Calculated properties

Within DFT-LDA, orthorhombic LaY2C3O9F3 (Amm2) (remark: doubtful) is found to have a hole conductivity effective mass (directional harmonic mean) of 2.174 m₀.
Within BEEF-vdW, orthorhombic GaAl2As2Sb (Imm2) (remark: doubtful) is found to have a hole conductivity effective mass (directional harmonic mean) of 0.153 m₀.
Within mBJ, cubic LiNbIrIn (F-43m) is found to have a hole conductivity effective mass (directional harmonic mean) of 0.263 m₀.
Within DFT (PBEsol), triclinic K2In2Si3GeO12 (P1) (remark: doubtful: two programs disagree under PBEsol) is found to have a hole conductivity effective mass (directional harmonic mean) of 3.330 m₀.
orthorhombic RbCN (Pmmn) was studied in DFT (r2SCAN), where its hole conductivity effective mass (directional harmonic mean) equals 3.650 m₀.
monoclinic BiP3S6 (P21/m) was studied in r2SCAN+D3(BJ), where its hole conductivity effective mass (directional harmonic mean) equals 0.626 m₀ and its ω_max(Γ) of the simulation cell equals 527.1 cm-1.
InGaY4N6 (Cm) was studied in DFT (PBEsol), where its hole conductivity effective mass (directional harmonic mean) equals 0.475 m₀, its G_VRH equals 45.40 GPa, its VRH-averaged elastic modulus E equals 122.2 GPa, its Hill-averaged Poisson ratio equals 0.345 and its vL (polycrystal) equals 5.889 km/s.
Within hybrid DFT (HSE06), monoclinic Ga2BAlN3As (Pm) is found to have a hole conductivity effective mass (directional harmonic mean) of 0.346 m₀, a G_VRH of 107.7 GPa, a VRH-averaged elastic modulus E of 268.1 GPa, an ω_max(Γ) of the simulation cell of 888.9 cm-1, a Hill-averaged Poisson ratio of 0.244 and a vL (polycrystal) of 7.853 km/s.
orthorhombic CsRbTe2 (Pmc21) was studied in DFT (PBEsol), where its hole conductivity effective mass (directional harmonic mean) equals 0.568 m₀, its G_VRH equals 8.00 GPa, its VRH-averaged elastic modulus E equals 20.10 GPa, its ω_max(Γ) of the simulation cell equals 159.7 cm-1, its energy relative to the composition-weighted average of CsTe and RbTe in their Pbam forms equals 6.167 meV atom⁻¹ and its Hill-averaged Poisson ratio equals 0.257.
YScAl2N4 (C2/m) was studied in LDA (VWN), where its hole conductivity effective mass (directional harmonic mean) equals 0.461 m₀.
Within MGGAC, tetragonal NaCuC2 (P4/mmm) is found to have a hole conductivity effective mass (directional harmonic mean) of 1.647 m₀.
O3-type NaCoO2 was studied in DFT-LDA, where its hole conductivity effective mass (directional harmonic mean) equals 4.193 m₀.
K2Li2SSe (P4mm) was studied in DFT (r2SCAN) (remark: doubtful), where its hole conductivity effective mass (directional harmonic mean) equals 1.124 m₀.
Within rSCAN, orthorhombic Li2SiSSe2 (Cmc21) is found to have a hole conductivity effective mass (directional harmonic mean) of 0.896 m₀.
Within optB88-vdW, monoclinic Cs2SrZn2S4 (C2/m) (remark: doubtful) is found to have a hole conductivity effective mass (directional harmonic mean) of 0.891 m₀.
Within rVV10, trigonal VInSbF6 (P3) (remark: doubtful) is found to have a hole conductivity effective mass (directional harmonic mean) of 6.837 m₀.
rhombohedral LiGePSe (R3m) was studied in OFR2 (remark: doubtful: the gap is so narrow that the bands may be inverted), where its hole conductivity effective mass (directional harmonic mean) equals 0.347 m₀.
Within r2SCAN+D3(BJ)-ATM, ScLiO2 (P63/mmc) is found to have a hole conductivity effective mass (directional harmonic mean) of 1.173 m₀.
cubic Ba2InPO6 (Fm-3m) was studied in DFT (PBEsol) (remark: doubtful), where its hole conductivity effective mass (directional harmonic mean) equals 1.235 m₀.
Cd4HgS4Se (R3m) was studied in DFT (r2SCAN), where its hole conductivity effective mass (directional harmonic mean) equals 0.255 m₀.
Within DFT (r2SCAN), rhombohedral Cs2SnS2O8 (R-3m) is found to have a hole conductivity effective mass (directional harmonic mean) of 2.002 m₀.
Li6PO5F (F-43m) was studied in DFT (PBEsol) (remark: doubtful), where its hole conductivity effective mass (directional harmonic mean) equals 3.785 m₀.
CdMnSe2 (Pmm2) was studied in AK13 (remark: not the ground state), where its hole conductivity effective mass (directional harmonic mean) equals 0.427 m₀ and its maximum local spin moment equals 4.549 Bohr magnetons.
trigonal HfTi2SiC4 (P3m1) was studied in DFT (PBEsol) (remark: doubtful: two programs disagree under PBEsol), where its hole conductivity effective mass (directional harmonic mean) equals 1.044 m₀.
Within TASK, rhombohedral Zn2Ga2O5 (R3m) is found to have a hole conductivity effective mass (directional harmonic mean) of 1.424 m₀.
Within DFT (PBEsol), cubic BaRaZrSnO6 (F-43m) (remark: doubtful) is found to have a hole conductivity effective mass (directional harmonic mean) of 1.219 m₀.
Within DFT (PBEsol), tetragonal In2TeS4 (I4/m) (remark: doubtful) is found to have a hole conductivity effective mass (directional harmonic mean) of 2.144 m₀.
monoclinic Li2LuBiTe4 (P2/m) was studied in DFT (r2SCAN), where its hole conductivity effective mass (directional harmonic mean) equals 0.291 m₀.
Within r2SCAN+D3(BJ), tetragonal GaVO4 (I41/a) (remark: doubtful: it relaxed to a cell whose proportions differ from the given one's by over 8%) is found to have a hole conductivity effective mass (directional harmonic mean) of 2.177 m₀.
MgCdHgS3 (Imm2) was studied in DFT (r2SCAN), where its hole conductivity effective mass (directional harmonic mean) equals 0.414 m₀.
monoclinic Al4Si4AsP3 (Cm) was studied in SOGGA, where its hole conductivity effective mass (directional harmonic mean) equals 0.270 m₀.
rhombohedral Ba2TlIO6 (R-3) was studied in MS-PBEl, where its hole conductivity effective mass (directional harmonic mean) equals 1.253 m₀.